Simulation summary

PBE run on YSc2GaN4 (R-3m), R-3m-ordered, unlike-pair fraction 40% finished: E_rel (reference: R3m ordering, 20% unlike pairs) = 6.013 meV atom⁻¹